{"formula": "LiMg2F5", "sg": "Cc", "xc": "r²SCAN", "density [g/cm³]": 2.96, "energy above competing phases [meV/atom]": 31, "cohesive energy [eV/atom]": 4.81}
{"formula": "K3VF6", "sg": "R-3m", "xc": "r²SCAN+U", "density [g/cm³]": 2.67, "energy above competing phases [meV/atom]": 21}
{"formula": "MgVNi2Sb2", "sg": "I-42d", "xc": "PBE", "density [g/cm³]": 6.79, "energy above competing phases [meV/atom]": 28, "cohesive energy [eV/atom]": 3.92, "states at Fermi level [per eV per atom]": 0.79}
{"formula": "Ba4Gd4Th12As19", "sg": "R3m", "xc": "r²SCAN+rVV10", "density [g/cm³]": 7.97, "energy above competing phases [meV/atom]": 57, "cohesive energy [eV/atom]": 5.66, "states at Fermi level [per eV per atom]": 0.34}
{"formula": "Gd2Pt2Cu3Zn5", "sg": "R3m", "xc": "r²SCAN+rVV10", "density [g/cm³]": 11.20, "cohesive energy [eV/atom]": 3.98, "states at Fermi level [per eV per atom]": 0.346}
{"formula": "Co2ZrGe", "sg": "Fm-3m", "xc": "r²SCAN", "density [g/cm³]": 8.51, "energy above competing phases [meV/atom]": 87, "cohesive energy [eV/atom]": 5.18, "states at Fermi level [per eV per atom]": 0.18}
{"formula": "Ni2OF2", "sg": "P-3m1", "xc": "r²SCAN+rVV10", "density [g/cm³]": 5.57, "energy above competing phases [meV/atom]": 70, "cohesive energy [eV/atom]": 4.67}
{"formula": "SrFe2P2", "sg": "I4/mmm", "xc": "r²SCAN", "density [g/cm³]": 4.90, "energy above competing phases [meV/atom]": -93, "cohesive energy [eV/atom]": 4.37, "states at Fermi level [per eV per atom]": 0.14}
{"formula": "antiperovskite La3SnC", "xc": "BEEF-vdW", "density [g/cm³]": 6.36, "states at Fermi level [per eV per atom]": 0.54}
{"formula": "LiMgAuC4", "sg": "C2", "xc": "r²SCAN", "density [g/cm³]": 4.05, "energy above competing phases [meV/atom]": 525, "cohesive energy [eV/atom]": 5.00}
{"formula": "Mn4NiIr3", "sg": "P4/mmm", "xc": "r²SCAN", "density [g/cm³]": 13.40, "energy above competing phases [meV/atom]": 19, "cohesive energy [eV/atom]": 5.27, "states at Fermi level [per eV per atom]": 0.69}
{"formula": "NaCu4Te3", "sg": "P-6m2", "xc": "r²SCAN", "density [g/cm³]": 6.19, "energy above competing phases [meV/atom]": 12}